TiNbNi (Fddd, No. 70) was studied in DFT-r2SCAN, where its number of 3d electrons per titanium atom in filled states equals 2.8, its occupied Ti 3d band center relative to the Fermi level equals -1.67 eV, its number of 4d electrons per niobium atom in filled states equals 4.4, its occupied Nb 4d band center relative to the Fermi level equals -2.08 eV, its number of 3d electrons per nickel atom in filled states equals 8.7 and its occupied Ni 3d band center relative to the Fermi level equals -2.71 eV.

Within DFT-r2SCAN, RbBa(CO3)F (P-6m2, No. 187) is found to have a number of 2p electrons per oxygen atom in filled states of 4.9, a barycentre of the filled part of the O 2p band referenced to the valence band edge Ev of -2.60 eV, a number of 2p electrons per fluorine atom in filled states of 5.8 and a barycentre of the filled part of the F 2p band referenced to the valence band edge Ev of -2.61 eV.

Within r2SCAN+rVV10, C12H22Br2 (C2/c, No. 15) is found to have a number of 2p electrons per carbon atom in filled states of 3.2, a number of 1s electrons per hydrogen atom in filled states of 0.7, a barycentre of the filled part of the H 1s band referenced to the valence band edge Ev of -4.86 eV, a number of 4p electrons per bromine atom in filled states of 5.2 and a barycentre of the filled part of the Br 4p band referenced to the valence band edge Ev of -1.77 eV.

Within DFT-r2SCAN, Ba3Bi4O12 (Im-3m) is found to have a number of 5p electrons per barium atom in filled states of 5.9, an occupied Ba 5p band center relative to the Fermi level of -11.71 eV, a number of 6s electrons per bismuth atom in filled states of 1.2, an occupied Bi 6s band center relative to the Fermi level of -9.33 eV, a number of 6p electrons per bismuth atom in filled states of 1.1 and an occupied Bi 6p band center relative to the Fermi level of -5.04 eV.

AuAs2 (C2/c, No. 15) was studied in DFT-r2SCAN, where its number of 5d electrons per gold atom in filled states equals 9.5, its occupied Au 5d band center relative to the Fermi level equals -4.99 eV, its number of 4s electrons per arsenic atom in filled states equals 1.8, its occupied As 4s band center relative to the Fermi level equals -11.48 eV, its number of 4p electrons per arsenic atom in filled states equals 3.4 and its occupied As 4p band center relative to the Fermi level equals -4.23 eV.

Within DFT-r2SCAN, Ba6ON2F3 (C2/m) is found to have a number of 5p electrons per barium atom in filled states of 5.9, an occupied Ba 5p band center relative to the Fermi level of -14.22 eV, a number of 2p electrons per oxygen atom in filled states of 5.3, an occupied O 2p band center relative to the Fermi level of -4.04 eV, a number of 2p electrons per nitrogen atom in filled states of 4.7 and an occupied N 2p band center relative to the Fermi level of -2.13 eV.

Within DFT-r2SCAN, La6PtAg (I4/mmm, No. 139) is found to have a number of 4d electrons per silver atom in filled states of 9.7 and an occupied Ag 4d band center relative to the Fermi level of -5.29 eV.

Within r2SCAN+rVV10, Ba2BiTaS6 (C2/m, No. 12) is found to have a number of 3p electrons per sulfur atom in filled states of 4.9 and a barycentre of the filled part of the S 3p band referenced to the valence band edge Ev of -2.02 eV.

V(OH)F (P2_12_12_1, No. 19) was studied in r2SCAN+U, where its number of 2p electrons per fluorine atom in filled states equals 5.7 and its barycentre of the filled part of the F 2p band referenced to the valence band edge Ev equals -6.96 eV.

Within DFT-r2SCAN, Na3LiZr2Se6 (C2/m, No. 12) is found to have a number of 4d electrons per zirconium atom in filled states of 2.6, a number of 4p electrons per selenium atom in filled states of 4.9 and a barycentre of the filled part of the Se 4p band referenced to the valence band edge Ev of -1.99 eV.

C15H18Cl2O3 (P-1, No. 2) was studied in r2SCAN+rVV10, where its number of 2p electrons per carbon atom in filled states equals 2.8, its barycentre of the filled part of the C 2p band referenced to the valence band edge Ev equals -4.64 eV, its number of 1s electrons per hydrogen atom in filled states equals 0.7, its barycentre of the filled part of the H 1s band referenced to the valence band edge Ev equals -5.20 eV, its number of 2p electrons per oxygen atom in filled states equals 4.6 and its barycentre of the filled part of the O 2p band referenced to the valence band edge Ev equals -3.98 eV.

Within DFT-r2SCAN, La2Ag2Sn3 (Cmcm, No. 63) is found to have a number of 5d electrons per lanthanum atom in filled states of 2.2, an occupied La 5d band center relative to the Fermi level of -2.26 eV, a number of 4f electrons per lanthanum atom in filled states of 0.1, an occupied La 4f band center relative to the Fermi level of -1.70 eV, a number of 4d electrons per silver atom in filled states of 9.8 and an occupied Ag 4d band center relative to the Fermi level of -5.30 eV.